compound, space group, case, theory, remark, result
*SiH2Cl2 → *SiH2Cl + *Cl over Co(0001), -, -, harmonic transition-state theory on RPBE//rev-vdW-DF2, "it probably has a faster way to split; only an estimate, as no saddle converged; a reactant or product has no intact minimum", "log10 of the backward rate constant in s⁻¹ (300 °C, per site at unit coverages) 1.4"
reaction Mo(PF3)6(g) + Si2Cl6(g) + 3 H2(g) → MoSi2(s) + 6 PF3(g) + 6 HCl(g), -, -, rev-vdW-DF2, "this method missed its lab check, putting depositions too far uphill", electronic reaction energy 5.99 eV; reaction free energy with each gas at 1 bar (200 °C) 0.18 eV; reaction free energy with each gas at 1 bar (300 °C) -0.93 eV; reaction free energy with each gas at 1 bar (400 °C) -2.02 eV
wurtzite AlN with 16.7% Ca and 16.7% Hf on the cation sublattice, -, "(0001)-oriented film at -1% biaxial strain, single Al32Ca8Hf8N48 special quasirandom structure, monodomain", r2SCAN, not checked against measurements, elastic constant C11 280 GPa; elastic constant C12 134 GPa; elastic constant C13 116 GPa; elastic constant C33 243 GPa; elastic constant C44 77 GPa
W(110) with a (2×1) overlayer of 0.5 ML O in threefold hollow sites, -, "reaction H2 → H* + H* (on the surface's metal atoms), 1.13 nm² surface unit cell", r²SCAN+rVV10, this method missed its lab check on barriers, activation barrier (from the adsorbed state) 0.07 eV; transition-state energy (relative to the separated reactants) 0.00 eV
non-crystalline In–Ga–Zn oxide with [In]:[Ga]:[Zn] = 2:2:1, -, "O atom (bonded to 2 In and 1 Ga; 3.17 Å from the defect) at interstitial H (charge +1; as a hydroxyl; nearest metals Ga at 2.4 Å, Ga at 2.4 Å, In at 2.9 Å, In at 3.1 Å and Ga at 3.1 Å)", r2SCAN, such values missed their lab check; a learned potential made the glass, quadrupole coupling C_Q of ¹⁷O -3.91 MHz; field-gradient asymmetry η 0.84
amorphous SiO2 surface with an OH density of 4.1 nm⁻², -, "reaction [C2H3O2]* + Mo(NMe2)4 → NMe2* + [C2H3O2]Mo(NMe2)3 (Mo(NMe2)4 = tetrakis(dimethylamido)molybdenum) at a full inhibitor layer of acetic acid (bound by AcOH + OH* → C2H3O2* + H2O; 3.4 per nm²), 1.45 nm² surface unit cell", optB88-vdW//r²SCAN+rVV10, not checked against measurements; an unconfirmed saddle; one patch of a glass that a learned potential made; the slab has a lower form, transition-state energy (relative to the separated reactants) -0.41 eV; activation barrier (from the adsorbed state) 0.59 eV
dissociation of AlH3(NH3) into AlH2(NH3) and H in the gas phase, -, -, PBE0-D3(BJ)//ωB97X-D3(BJ), not checked against measurements, bond dissociation energy at 0 K 3.53 eV
BaRh3Pb6, "Cmcm, no. 63", "r2SCAN cell and atomic positions, with b > a > c", PBEsol, -, "product ρλ of resistivity and mean free path (constant mean free path, along a) 28.7 ×10⁻¹⁶ Ω m²; product ρλ of resistivity and mean free path (constant mean free path, along b) 141 ×10⁻¹⁶ Ω m²; product ρλ of resistivity and mean free path (constant mean free path, along c) 13.8 ×10⁻¹⁶ Ω m²; product ρλ of resistivity and mean free path (constant mean free path, from the conductivity's mean over directions) 26.3 ×10⁻¹⁶ Ω m²"